Calculated properties

According to r2SCAN, WLaO₃ (R-3c, rhombohedral) has a density of 9.46 g cm⁻³, an E_compound − E_competing phases of 367 meV per atom and an atomization energy per atom of 6.66 eV per atom.
At the r2SCAN level, TcAsP3 (P-1) shows an energy released on O₂ uptake of 5.66 eV per molecule and a gravimetric O₂ uptake in the first step of 57.2 %.
According to PBE, La4Pt5Bi (P4/m) (no spin) has an E_f of -1.07 eV per atom.
At the r2SCAN level, tetragonal InKRb₂F₆ shows a density of 3.90 g cm⁻³, an E_compound − E_competing phases of -12 meV per atom and an atomization energy per atom of 4.00 eV per atom.
At the r2SCAN+rVV10 level, basic mercuric sulfate (Hg₃O₂(SO₄)) (Cm, monoclinic) shows a density of 8.39 g cm⁻³, an E_compound − E_competing phases of 24 meV per atom and an atomization energy per atom of 3.15 eV per atom. Experimentally, Hg3O2(SO4) (trigonal, P3121) has a density of 8.32 g/cm³ (experimental density).
At the PBE level, InPt₂Y (P6₃/mmc, hexagonal) shows a shear modulus G of 36.1 GPa and a Young's modulus (Y) of 99 GPa.
According to r2SCAN, GaNi₆Ca₁₂ (Im-3, cubic) has a site magnetic moment (max.) of 0.26 μ_B, a spontaneous magnetization of 0.06 T, an abs((N_↑ − N_↓)/(N_↑ + N_↓)) at EF of 28 % and an energy advantage of parallel spin alignment over the best alternative arrangement of 44.2 meV per magnetic atom.
According to PBE, gadolinium arsenate (GdAsO₄) (Cmcm, orthorhombic) has an E_f of -2.26 eV per atom.
At the r2SCAN level, In₃Lu (Pm-3m, cubic) shows a bulk modulus of 62 GPa.
According to r2SCAN, CrKCsI₄ (P-4n2, tetragonal) has a net spin moment of 0.00 μ_B/atom.
At the PBE level, TiRbCl₃ (P-6m2, hexagonal) shows an E_f of -1.72 eV per atom. Measurements on TiRbCl3 (phase not stated) find a formation enthalpy of -246.6 kcal/mol.
According to r2SCAN, BaCu2Se2 (I4/mmm) (no spin) has a bulk modulus of 62 GPa.
According to r2SCAN+rVV10, Bi₂AgO₂I₃ (I4/mmm, tetragonal) has a bulk modulus of 43 GPa.
According to HSE06, ZnLu₈Sr₃O₁₆ (Pm, monoclinic) has an average volume per atom of 13.7 Å^3/atom.
At the PBEsol level, Ti2Ni5Pt (Cmcm) shows a net spin moment of 0.00 μ_B/atom.
According to PBEsol, ThRu3Be2 (P6/mmm) has an E_f of -0.24 eV per atom.
At the r2SCAN+rVV10 level, thallium selenite (Tl₂SeO₃) (Cm, monoclinic) shows an E_f of -0.93 eV per atom.
At the r2SCAN level, Cu₂SrO₃ (P4/mmm, tetragonal) shows a site magnetic moment (max.) of 0.58 μ_B, a spontaneous magnetization of 0.10 T, an abs((N_↑ − N_↓)/(N_↑ + N_↓)) at EF of 29 % and an energy advantage of parallel spin alignment over the best alternative arrangement of 92 meV per magnetic atom.
According to r2SCAN, Pt₄Ni₅V₃ (I-4m2, tetragonal) has a density of 13.39 g cm⁻³, an E_compound − E_competing phases of -20 meV per atom, an atomization energy per atom of 5.40 eV per atom and a density of states at the Fermi energy of 0.72 per eV per atom.
At the HSE06 level, lead carbonate (PbCO₃) (R-3c, rhombohedral) shows a calculated lowest direct bandgap of 5.03 eV. Measurements on PbCO3 (Pnma) find a band gap of 4.4 eV.
According to r2SCAN, copper(I) cyanide (CuCN) (P6₃mc, hexagonal) has a density of 4.00 g cm⁻³ and an atomization energy per atom of 5.04 eV per atom. Experiment gives CuCN (monoclinic) a density of 2.9 g/cm³.
According to r2SCAN, CoMnGe (Pnma, orthorhombic) (metal: Mg, role: anode) has an average potential for magnesium uptake down to 0.05 V of 0.15 V, a capacity for magnesium uptake on discharge to 0.05 V of 575 mAh/g and a volume change on Mg uptake down to 0.05 V of 126 %.
At the r2SCAN+rVV10 level, WTiC₂ (R-3m, rhombohedral) shows an E_f of -0.53 eV per atom.
According to LDA, Al₃Pt₂La (P6/mmm, hexagonal) has an average volume per atom of 17.9 Å^3/atom.